DFT results

Compound; Space group; Case; Method; Remark; Result
Ti₉C₂N₄; No. 165; (101̄2) face; the study of adsorption in HSE06+D4 (starting from r²SCAN's structures); -; "E_ads(H) from HSE06+D4 -1.34 eV; E_ads(N) from HSE06+D4 -2.39 eV; hydrogen adsorption energy minus nitrogen adsorption energy using HSE06 with the D4 dispersion correction 1.06 eV"
Hf5ZrOs4; P4/mmm; (001) surface; the study of adsorption in HSE06+D4 (starting from r²SCAN's structures); on one of two sides that nearly tie; E_ads(H) from HSE06+D4 -1.16 eV
LiCu₃; No. 139; (112) face; the study of adsorption in HSE06+D4 (starting from r²SCAN's structures); -; "E_ads(H) from HSE06+D4 -0.59 eV; E_ads(S) from HSE06+D4 -1.92 eV; hydrogen adsorption energy minus sulfur adsorption energy using HSE06 with the D4 dispersion correction 1.33 eV"
Zr2S; Pnnm; (010) surface; the study of adsorption in HSE06+D4 (starting from r²SCAN's structures); -; E_ads(H) from HSE06+D4 -1.44 eV
orthorhombic manganese orthovanadate; -; (110) face; the study of adsorption in HSE06+D4 (starting from r²SCAN's structures); -; E_ads(H) from HSE06+D4 -0.41 eV
Ta₂NbIr; No. 225; (110) face; the study of adsorption in HSE06+D4 (starting from r²SCAN's structures); -; "E_ads(H) from HSE06+D4 -1.13 eV; HSE06-D4 adsorption energy of CH₃ -0.48 eV; HSE06-D4 adsorption energy of H relative to that of CH₃ -0.66 eV"
Ca₄Sb₂Te; No. 122; (100) face; the study of adsorption in HSE06+D4 (starting from r²SCAN's structures); at this coverage; E_ads(H) from HSE06+D4 0.43 eV
LiIn(CN₂)₂; No. 60; (001) face; the study of adsorption in HSE06+D4 (starting from r²SCAN's structures); -; E_ads(H) from HSE06+D4 0.53 eV
BaCaTi2O6; Amm2; (010) surface; the study of adsorption in HSE06+D4 (starting from r²SCAN's structures); -; E_ads(H) from HSE06+D4 0.54 eV
Pr₂VO₄(AsO₄); No. 119; (100) face; the study of adsorption in HSE06+D4 (starting from r²SCAN's structures); -; E_ads(H) from HSE06+D4 -0.27 eV
Rb2S2; P-62m; (10-10) surface; the study of adsorption in HSE06+D4 (starting from r²SCAN+rVV10's structures); -; E_ads(H) from HSE06+D4 0.48 eV
Ni₅S₈; No. 216; (100) face; the study of adsorption in HSE06+D4 (starting from r²SCAN's structures); -; "E_ads(H) from HSE06+D4 -0.39 eV; HSE06-D4 adsorption energy of CO -0.59 eV; HSE06-D4 adsorption energy of H relative to that of CO 0.20 eV"
Sr2Sb2O7; Imma; (100) surface; the study of adsorption in HSE06+D4 (starting from r²SCAN's structures); -; E_ads(H) from HSE06+D4 -3.956 eV
Zr₄O; No. 148; (112̄6) face; the study of adsorption in HSE06+D4 (starting from r²SCAN's structures); -; E_ads(H) from HSE06+D4 -1.51 eV
α-Ga2O3; R-3c; (0001) surface; the study of adsorption in HSE06+D4 (starting from r²SCAN's structures); -; E_ads(H) from HSE06+D4 0.481 eV
CaPt₄In₆; No. 121; (110) face; the study of adsorption in HSE06+D4 (starting from r²SCAN's structures); -; "E_ads(H) from HSE06+D4 -0.75 eV; HSE06-D4 adsorption energy of CO -1.68 eV; HSE06-D4 adsorption energy of H relative to that of CO 0.94 eV"